We ran r2SCAN+rVV10 on LuLiFr2Cl6 [Fm-3m, No. 225] and found that its nearest neighbours (Lu–Cl) is 2.58 Å, its nearest neighbours (Li–Cl) is 2.61 Å and its nearest neighbours (Fr–Cl) is 3.67 Å. When Al2Au2AgSr [P-3m1, No. 164] is calculated with DFT (r2SCAN), the nearest neighbours (Au–Al) is 2.57 Å, the nearest neighbours (Ag–Al) is 2.82 Å and the nearest neighbours (Sr–Au) is 3.38 Å. When Al4Ag3 [R-3m, No. 166] is calculated with DFT (r2SCAN), the nearest neighbours (Ag–Al) is 2.73 Å. When ScMnTlSe3 [Cmcm, No. 63] is calculated with r2SCAN+rVV10, the nearest neighbours (Mn–Se) is 2.45 Å, the nearest neighbours (Sc–Se) is 2.73 Å and the nearest neighbours (Tl–Se) is 3.29 Å. We ran DFT (r2SCAN) on AuLa2 [Cmc2_1, No. 36] and found that its nearest neighbours (La–Au) is 3.09 Å. When BiMnSnO6 [Pc] is calculated with r2SCAN+U, the nearest neighbours (Mn–O) is 1.93 Å, the nearest neighbours (Sn–O) is 2.03 Å and the nearest neighbours (Bi–O) is 2.07 Å. We ran DFT (r2SCAN) on Ti6MnAl3 [P21/m] and found that its nearest neighbours (Ti–Mn) is 2.75 Å, its nearest neighbours (Ti–Ti) is 2.76 Å and its nearest neighbours (Ti–Al) is 2.79 Å. We ran DFT (r2SCAN) on SnZn2Ru4Ge [P4/mmm, No. 123] and found that its nearest neighbours (Ru–Ge) is 2.59 Å, its nearest neighbours (Ru–Zn) is 2.59 Å and its nearest neighbours (Ru–Sn) is 2.69 Å. We ran DFT (r2SCAN) on Fe8MnY3 [R3m, No. 160] and found that its nearest neighbours (Fe–Fe) is 2.51 Å, its nearest neighbours (Mn–Fe) is 2.85 Å and its nearest neighbours (Y–Fe) is 2.86 Å. We ran DFT (r2SCAN) on L12 Al3Ho and found that its nearest neighbours (Ho–Al) is 2.98 Å. We ran DFT (r2SCAN) on Au2RbF7 [C2/c, No. 15] and found that its nearest neighbours (Au–F) is 1.90 Å and its nearest neighbours (Rb–F) is 2.92 Å. We ran DFT (r2SCAN) on Ni4CuSi [C2/m] and found that its nearest neighbours (Ni–Si) is 2.31 Å and its nearest neighbours (Ni–Cu) is 2.44 Å. We ran DFT (r2SCAN) on Cm2B4O9 [P-1] and found that its nearest neighbours (B–O) is 1.36 Å and its nearest neighbours (Cm–O) is 2.33 Å. We ran DFT (r2SCAN) on Au2PdIn [F-43m] and found that its nearest neighbours (Au–Au) is 2.83 Å, its nearest neighbours (Au–In) is 2.83 Å and its nearest neighbours (Au–Pd) is 2.83 Å. We ran DFT (r2SCAN) on PaCuNaSe3 [Cmcm, No. 63] and found that its nearest neighbours (Cu–Se) is 2.43 Å, its nearest neighbours (Pa–Se) is 2.86 Å and its nearest neighbours (Na–Se) is 3.11 Å. When C14H12BrNO2 [Pc, No. 7] is calculated with r2SCAN+rVV10, the nearest neighbours (H–O) is 1.02 Å, the nearest neighbours (C–H) is 1.08 Å, the nearest neighbours (C–N) is 1.29 Å, the nearest neighbours (C–O) is 1.34 Å, the nearest neighbours (C–C) is 1.38 Å and the nearest neighbours (C–Br) is 1.90 Å. We ran DFT (r2SCAN) on Ga5Ac3PbO14 [P321, No. 150] and found that its nearest neighbours (Ga–O) is 1.81 Å, its nearest neighbours (Pb–O) is 2.17 Å and its nearest neighbours (Ac–O) is 2.53 Å. We ran DFT (r2SCAN) on AlCu5 [C2/m, No. 12] and found that its nearest neighbours (Cu–Cu) is 2.54 Å and its nearest neighbours (Cu–Al) is 2.56 Å. We ran r2SCAN+rVV10 on Pu3Sb [Pm-3m, No. 221] and found that its nearest neighbours (Pu–Pu) is 3.34 Å and its nearest neighbours (Pu–Sb) is 3.34 Å. We ran r2SCAN+rVV10 on Tl2GeO3 [Cmc21] and found that its nearest neighbours (Ge–O) is 1.72 Å and its nearest neighbours (Tl–O) is 2.49 Å. When C10H12O8 [P-1] is calculated with r2SCAN+rVV10, the nearest neighbours (C–H) is 1.08 Å, the nearest neighbours (C–O) is 1.21 Å and the nearest neighbours (C–C) is 1.34 Å. We ran DFT (r2SCAN) on TlGd [P4/mmm, No. 123] and found that its nearest neighbours (Gd–Tl) is 3.34 Å. We ran r2SCAN+rVV10 on LiSiTe2 [P-1, No. 2] and found that its nearest neighbours (Si–Si) is 2.33 Å, its nearest neighbours (Si–Te) is 2.45 Å and its nearest neighbours (Li–Te) is 2.92 Å. When Zr6FeAu2 [P-62m] is calculated with DFT (r2SCAN), the nearest neighbours (Zr–Fe) is 2.54 Å and the nearest neighbours (Zr–Au) is 2.94 Å. We ran DFT (r2SCAN) on Ti3CO3 [P2_1/m, No. 11] and found that its nearest neighbours (Ti–O) is 1.94 Å and its nearest neighbours (Ti–C) is 2.07 Å. We ran DFT (r2SCAN) on AlSrNaF6 [Pna2_1, No. 33] and found that its nearest neighbours (Al–F) is 1.79 Å, its nearest neighbours (Na–F) is 2.23 Å and its nearest neighbours (Sr–F) is 2.45 Å. We ran DFT (r2SCAN) on A15 PbNb3 and found that its nearest neighbours (Nb–Nb) is 2.68 Å and its nearest neighbours (Nb–Pb) is 2.99 Å. When NiTi2S4 [Fd-3m] is calculated with DFT (r2SCAN), the nearest neighbours (Ni–S) is 2.17 Å and the nearest neighbours (Ti–S) is 2.44 Å. When SrLa2Zn3 [P4/mmm] is calculated with DFT (r2SCAN), the nearest neighbours (La–Zn) is 3.22 Å and the nearest neighbours (Sr–Zn) is 3.40 Å. We ran DFT (r2SCAN) on SnRh2Sr6 [Immm, No. 71] and found that its nearest neighbours (Rh–Rh) is 2.56 Å, its nearest neighbours (Sr–Rh) is 3.07 Å and its nearest neighbours (Sr–Sn) is 3.38 Å. We ran DFT (r2SCAN) on Zn3Pd4Mg [P4/mmm, No. 123] and found that its nearest neighbours (Pd–Zn) is 2.63 Å and its nearest neighbours (Mg–Pd) is 2.69 Å. We ran DFT (r2SCAN) on AlMgBa [I4/mmm, No. 139] and found that its nearest neighbours (Mg–Al) is 2.89 Å and its nearest neighbours (Ba–Al) is 3.67 Å.